DFT results

At the r2SCAN level, cubic PtGeSb (space group P2<sub>1</sub>3, cubic) shows a D<sub>calc</sub> of 10.43 g/cc, a signed distance to the hull of all other phases (positive above) of 115 meV per atom, an atomization energy per atom of 4.39 eV per atom and a density of states at the Fermi energy of 0.61 per eV per atom. According to r2SCAN, monoclinic LaZr<sub>5</sub>N<sub>8</sub> (space group P2<sub>1</sub>/m, monoclinic) has a D<sub>calc</sub> of 6.60 g/cc, a signed distance to the hull of all other phases (positive above) of 166 meV per atom, an atomization energy per atom of 6.66 eV per atom and a density of states at the Fermi energy of 0.20 per eV per atom. According to r2SCAN, monoclinic BaSr<sub>2</sub>Nb<sub>6</sub>F<sub>20</sub> (space group Cc, monoclinic) has a D<sub>calc</sub> of 4.33 g/cc, a signed distance to the hull of all other phases (positive above) of 31 meV per atom and an atomization energy per atom of 5.46 eV per atom. At the r2SCAN level, rhombohedral K<sub>2</sub>Ra<sub>2</sub>BaO<sub>4</sub> (space group R-3m, rhombohedral) shows a D<sub>calc</sub> of 6.05 g/cc, a signed distance to the hull of all other phases (positive above) of 23 meV per atom and an atomization energy per atom of 4.10 eV per atom. At the r2SCAN level, KYPt4 (space group P6/mmm) shows a D<sub>calc</sub> of 10.75 g/cc, a signed distance to the hull of all other phases (positive above) of 119 meV per atom, an atomization energy per atom of 5.27 eV per atom and a density of states at the Fermi energy of 0.16 per eV per atom. According to revTPSS, cubic HfRu<sub>8</sub>Si<sub>7</sub> (space group Pm-3m, cubic) has a D<sub>calc</sub> of 9.57 g/cc and a density of states at the Fermi energy of 0.17 per eV per atom. According to PBEsol, orthorhombic NaLaTa<sub>2</sub>O<sub>7</sub> (space group Imma, orthorhombic) has a D<sub>calc</sub> of 7.26 g/cc and a signed distance to the hull of all other phases (positive above) of 36 meV per atom. According to r2SCAN+rVV10, cubic Ca<sub>2</sub>HgSn (space group Fm-3m, cubic) has a D<sub>calc</sub> of 6.08 g/cc, a signed distance to the hull of all other phases (positive above) of -51 meV per atom and an atomization energy per atom of 2.91 eV per atom. According to r2SCAN, RhPt2As4P2 (space group Pbca) has a D<sub>calc</sub> of 9.20 g/cc, a signed distance to the hull of all other phases (positive above) of 84 meV per atom, an atomization energy per atom of 4.45 eV per atom and a density of states at the Fermi energy of 0.40 per eV per atom. According to r2SCAN+U+rVV10, tetragonal CrOF<sub>3</sub> (space group P4<sub>1</sub>, tetragonal) has a D<sub>calc</sub> of 3.64 g/cc and a signed distance to the hull of all other phases (positive above) of 171 meV per atom. At the r2SCAN level, monoclinic CaMnSiO<sub>5</sub> (space group C2/c, monoclinic) shows a D<sub>calc</sub> of 3.90 g/cc, a signed distance to the hull of all other phases (positive above) of 2 meV per atom and an atomization energy per atom of 5.81 eV per atom. According to r2SCAN, tetragonal ordered IrIn<sub>0.5</sub>Ga<sub>0.5</sub> (space group P4/mmm, tetragonal) has a D<sub>calc</sub> of 15.44 g/cc, an atomization energy per atom of 5.18 eV per atom and a density of states at the Fermi energy of 0.28 per eV per atom. According to r2SCAN, RbSc2SnO2 (space group P-3m1) has a D<sub>calc</sub> of 5.11 g/cc, a signed distance to the hull of all other phases (positive above) of 274 meV per atom, an atomization energy per atom of 5.03 eV per atom and a density of states at the Fermi energy of 0.34 per eV per atom. According to r2SCAN, monoclinic NaLi<sub>2</sub>Ni<sub>2</sub>O<sub>4</sub> (space group C2/m, monoclinic) has a D<sub>calc</sub> of 3.90 g/cc, a signed distance to the hull of all other phases (positive above) of 20 meV per atom, an atomization energy per atom of 4.30 eV per atom and a density of states at the Fermi energy of 0.25 per eV per atom. At the r2SCAN level, D88 Zr<sub>5</sub>Si<sub>3</sub> shows a D<sub>calc</sub> of 5.81 g/cc, a signed distance to the hull of all other phases (positive above) of 22 meV per atom, an atomization energy per atom of 6.17 eV per atom and a density of states at the Fermi energy of 0.37 per eV per atom. When it is measured, the density is 6.04 g/cm³ (X-ray). At the r2SCAN level, monoclinic Sc<sub>5</sub>ZrN<sub>4</sub> (space group C2/m, monoclinic) shows a D<sub>calc</sub> of 4.37 g/cc, a signed distance to the hull of all other phases (positive above) of 58 meV per atom, an atomization energy per atom of 6.20 eV per atom and a density of states at the Fermi energy of 0.31 per eV per atom. At the r2SCAN level, W3MoN6 (space group P21) shows a D<sub>calc</sub> of 11.57 g/cc, an atomization energy per atom of 6.27 eV per atom and a density of states at the Fermi energy of 0.06 per eV per atom. At the PBEsol level, rhombohedral Na<sub>3</sub>C<sub>2</sub>As (space group R-3m, rhombohedral) shows a D<sub>calc</sub> of 2.36 g/cc, a signed distance to the hull of all other phases (positive above) of 29 meV per atom and a density of states at the Fermi energy of 0.21 per eV per atom. According to r2SCAN, trigonal Ce<sub>2</sub>ZrO<sub>6</sub> (space group P-3m1, trigonal) has a D<sub>calc</sub> of 6.85 g/cc, a signed distance to the hull of all other phases (positive above) of 46 meV per atom and an atomization energy per atom of 7.09 eV per atom. At the r2SCAN+rVV10 level, Na2Ti4O9 (space group P-3c1) shows a D<sub>calc</sub> of 3.75 g/cc, a signed distance to the hull of all other phases (positive above) of 15 meV per atom and an atomization energy per atom of 6.29 eV per atom. At the r2SCAN level, trigonal Zr<sub>2</sub>Ta<sub>2</sub>SnC<sub>3</sub>Sb (space group P3m1, trigonal) shows a D<sub>calc</sub> of 9.22 g/cc, an atomization energy per atom of 6.85 eV per atom and a density of states at the Fermi energy of 0.337 per eV per atom. According to r2SCAN, orthorhombic BaSc<sub>19</sub>As<sub>13</sub>S<sub>7</sub> (space group Pmmm, orthorhombic) has a D<sub>calc</sub> of 4.50 g/cc, a signed distance to the hull of all other phases (positive above) of 35 meV per atom, an atomization energy per atom of 5.20 eV per atom and a density of states at the Fermi energy of 0.28 per eV per atom. At the r2SCAN level, Ru8GeSi7 (space group Pm-3m) shows a D<sub>calc</sub> of 8.93 g/cc, a signed distance to the hull of all other phases (positive above) of 25 meV per atom, an atomization energy per atom of 6.02 eV per atom and a density of states at the Fermi energy of 0.12 per eV per atom. At the r2SCAN level, trigonal Co<sub>15</sub>IrPt<sub>56</sub> (space group P-31m, trigonal) shows a D<sub>calc</sub> of 18.93 g/cc, a signed distance to the hull of all other phases (positive above) of 4 meV per atom, an atomization energy per atom of 5.61 eV per atom and a density of states at the Fermi energy of 0.86 per eV per atom. At the r2SCAN level, trigonal Mg<sub>3</sub>Ta<sub>4</sub>O<sub>12</sub>F<sub>2</sub> (space group P3, trigonal) shows a D<sub>calc</sub> of 7.06 g/cc, a signed distance to the hull of all other phases (positive above) of 77 meV per atom and an atomization energy per atom of 6.63 eV per atom. According to r2SCAN, hexagonal NaCu<sub>5</sub> (space group P6/mmm, hexagonal) has a D<sub>calc</sub> of 6.66 g/cc, a signed distance to the hull of all other phases (positive above) of 93 meV per atom, an atomization energy per atom of 3.33 eV per atom and a density of states at the Fermi energy of 0.27 per eV per atom. According to r2SCAN+rVV10, Be2PoTe (space group Pmc21) has a D<sub>calc</sub> of 6.23 g/cc, a signed distance to the hull of all other phases (positive above) of 9 meV per atom and an atomization energy per atom of 3.46 eV per atom. At the r2SCAN level, trigonal Ca<sub>4</sub>Pd<sub>3</sub>C<sub>12</sub> (space group P-3m1, trigonal) shows a D<sub>calc</sub> of 3.94 g/cc, a signed distance to the hull of all other phases (positive above) of 31 meV per atom, an atomization energy per atom of 6.13 eV per atom and a density of states at the Fermi energy of 0.33 per eV per atom. At the r2SCAN level, tetragonal Sr<sub>19</sub>O<sub>18</sub>(O<sub>2</sub>)<sub>2</sub> (space group P4/mmm, tetragonal) shows a D<sub>calc</sub> of 4.87 g/cc, a signed distance to the hull of all other phases (positive above) of 53 meV per atom, an atomization energy per atom of 5.09 eV per atom and a density of states at the Fermi energy of 0.12 per eV per atom. At the r2SCAN level, trigonal KTi3Nb2N6 (space group P-3m1) shows a D<sub>calc</sub> of 5.68 g/cc, a signed distance to the hull of all other phases (positive above) of 86 meV per atom, an atomization energy per atom of 6.14 eV per atom and a density of states at the Fermi energy of 0.38 per eV per atom. At the r2SCAN level, Y8Ir (space group P-3m1) shows a D<sub>calc</sub> of 5.18 g/cc, a signed distance to the hull of all other phases (positive above) of 129 meV per atom, an atomization energy per atom of 4.60 eV per atom and a density of states at the Fermi energy of 0.79 per eV per atom. At the r2SCAN level, hexagonal Re<sub>5</sub>C<sub>2</sub>N<sub>2</sub> (space group P6<sub>3</sub>mc, hexagonal) (no spin) shows a D<sub>calc</sub> of 16.49 g/cc, an atomization energy per atom of 6.93 eV per atom and a density of states at the Fermi energy of 0.228 per eV per atom.